Simulation summary

AuCuZr in P-6m2, no. 187 by DFT (r2SCAN) => width of hyperbolic range 0.00 eV, mean interband ε2 from 800 to 2500 nm 42
CsRbBr2 in P4/mmm by hybrid DFT (HSE06) => calculated least direct gap 5.43 eV, calculated band gap with spin-orbit coupling 5.23 eV, calculated least direct gap with spin-orbit coupling 5.23 eV